First-principles data

Within transition-state theory on r²SCAN+rVV10 (no better than guessing on published processes), the initial uptake of bis(ethylcyclopentadienyl)ruthenium after the inhibitor butylphosphonic acid (100 Pa; a layer with a one-molecule gap in each cell wherever it stays, which leaves SiOCH with none) on Cu₂O(100) representing native copper oxide (bridging OH density 5.6 nm⁻²) versus methyl-functionalized a-SiO₂ representing SiOCH (Si-CH₃ density 2.8 nm⁻², OH density 1.4 nm⁻²) (precursor at 10 Pa) (remark: this method missed its lab check on sticking probabilities; first steps on ideal surfaces, not a film's selectivity; one patch of a glass that a learned potential made; the slab may have a lower form; this approach missed its lab check on selectivity; uptake on SiOCH may be too high; uptake on oxidised Cu is rough) is found to have a log₁₀(r(oxidised Cu)/r(SiOCH)), T = 250 °C of -11.8 and a log₁₀(r(oxidised Cu)/r(SiOCH)), T = 350 °C of -10.6.